Simulation summary

compound	symmetry	method	result
Ir2Si	Fm-3m	vdW-DF3-opt1	elastic constant C44 40.12 GPa; Poisson's ratio (Hill average) 0.381; longitudinal speed of sound in a polycrystal 4.806 km/s; transverse speed of sound in a polycrystal 2.107 km/s; elastic Debye temperature 288.5 K
InMnGaF6	P312, #149	PBEsol0	elastic constant C44 9.39 GPa; largest spin moment on one atom 4.448 μB; Poisson's ratio (Hill average) 0.358; longitudinal speed of sound in a polycrystal 3.667 km/s; transverse speed of sound in a polycrystal 1.724 km/s; elastic Debye temperature 227.6 K
HfTaMo2	Fm-3m, #225	DFT-PBEsol	elastic constant C44 46.93 GPa; Drude plasma energy (mean over directions) 8.255 eV; resistivity times mean free path, ρλ (mean over directions) 4.944 10⁻¹⁶ Ω m²; Poisson's ratio (Hill average) 0.375; longitudinal speed of sound in a polycrystal 4.569 km/s; transverse speed of sound in a polycrystal 2.041 km/s
ZrVRu2	Fm-3m, #225	DFT-HSE06	elastic constant C44 67.20 GPa; Poisson's ratio (Hill average) 0.341; longitudinal speed of sound in a polycrystal 6.018 km/s; transverse speed of sound in a polycrystal 2.959 km/s; elastic Debye temperature 400.5 K
Y2PtTe	R3m, #160	PET-OMat-S (machine-learned potential)	elastic constant C44 37.87 GPa; Poisson's ratio (Hill average) 0.300; longitudinal speed of sound in a polycrystal 3.694 km/s; transverse speed of sound in a polycrystal 1.974 km/s; elastic Debye temperature 217.3 K
RbLiTeBr6	P312	PET-MAD-S 1.6 (machine-learned potential)	elastic constant C44 5.54 GPa; Poisson's ratio (Hill average) 0.303; longitudinal speed of sound in a polycrystal 2.296 km/s; transverse speed of sound in a polycrystal 1.222 km/s; elastic Debye temperature 122.0 K
CaLa2O4	Fd-3m, #227	DFT-PBEsol	elastic constant C44 40.25 GPa; Poisson's ratio (Hill average) 0.333; longitudinal speed of sound in a polycrystal 5.394 km/s; transverse speed of sound in a polycrystal 2.696 km/s; elastic Debye temperature 342.3 K
barium hexafluoropalladate	Fm-3m, #225	HSE12s	elastic constant C44 4.80 GPa; Poisson's ratio (Hill average) 0.347